DFT results

atomic C adsorbed on Al/Ni-terminated NiAl(110) precovered with 4.3 CO per nm², cell cross-section 0.94 nm^2; rev-vdW-DF2; minimum bond length from adsorbed-species carbon to surface nickel 1.82 Å; minimum bond length from adsorbed-species carbon to surface aluminum 2.02 Å
Mo(CO)₆ adsorbed on the bare (111) facet of Ni, 1.20 intact molecules per nm²; vdW-DF2 (remark: at best metastable, as a reacted form is lower in r2SCAN+rVV10); min. d(C–Ni), adsorbate C to surface Ni 1.88 Å
CH₃CH(CH₂)NCHCNC adsorbed on δ-Ni₂Si(100) (b < a < c setting) with Ni termination; rev-vdW-DF2; minimum bond length from adsorbed-species carbon to surface nickel 1.91 Å; minimum bond length from adsorbed-species nitrogen to surface silicon 1.88 Å; maximum C–N bond distance in the adsorbate 1.47 Å; maximum C-C bond length within the adsorbate 1.53 Å
adsorbed CO on clean Pnma NiSi(010), with b the shortest cell edge, 0.89 intact molecules per nm²; rev-vdW-DF2 (remark: the thin slab distorts; the surface is metastable, as it has a lower form); min. d(C–Ni), adsorbate C to surface Ni 1.80 Å